hydroxylated anatase TiO$_2$(001) at a terminal OH coverage of 4.7 nm⁻², surface Ti atom (bonded to 6 O; 1.4 Å below the adsorbate-free surface's top heavy atom; one of 2 alike) beside intact adsorbed butanal, coverage 0.78 × 10¹⁴ cm⁻²
functional: r2SCAN ΔSCF on r2SCAN+rVV10 geometries
remark: the real surface's full reconstruction is left out; at best metastable, as a reacted form is lower; a bond of the surface opens; less sure for a transition metal in a compound
Ti 2p3/2 binding energy shift relative to the substrate peak: 0.09 eV
initial-state contribution to the substrate-referenced titanium 2p3/2 binding-energy shift: -0.09 eV
Ti 2p3/2 XPS shift due to final-state effects, measured from the substrate's own peak: 0.18 eV

clean C54-TiSi$_2$(001), surface Ti atom (bonded to 7 Si, and to O of the adsorbate; 0.1 Å below the adsorbate-free surface's top heavy atom) beside reacted W(CO)6 (split into C6O5W (on Si and Ti) and O (on Si and Ti)), coverage 0.64 × 10¹⁴ cm⁻²
functional: RPBE ΔSCF on r2SCAN+rVV10 geometries
remark: its lab check passed, but had no case like this; the thin slab distorts; the surface is metastable, as it has a lower form; other products may be lower
Ti 2p3/2 binding energy shift relative to the substrate peak: 0.45 eV

clean TiN(100), surface Ti atom (bonded to H and 5 N; level with the adsorbate-free surface's top heavy atom) beside the adsorbed product of the step NH3 → NH2* + H* (NH3 dissociates at a bond to H), coverage 0.86 × 10¹⁴ cm⁻²
functional: PBEsol ΔSCF on r2SCAN+rVV10 geometries
remark: its lab check passed, but had no case like this; the program warned about the relaxation's electronic state; the product may have lower forms
Ti 2p3/2 binding energy shift relative to the substrate peak: 0.10 eV